First-principles data

LiScSn (P63/mmc), no spin by r2SCAN → bulk modulus K 62 GPa